DFT results

Li3MnRuO6 [C2] / r2SCAN+U / average QTAIM atomic volume of Li: 3.0 Å^3 / average QTAIM atomic volume of Mn: 6.6 Å^3 / average QTAIM atomic volume of Ru: 9.8 Å^3 / average QTAIM atomic volume of O: 13.2 Å^3
Ca3Mo2O7 [Cmc2_1] / r2SCAN / mean Mo spin moment together with the spin it induces in its surroundings: 1.61 Bohr magnetons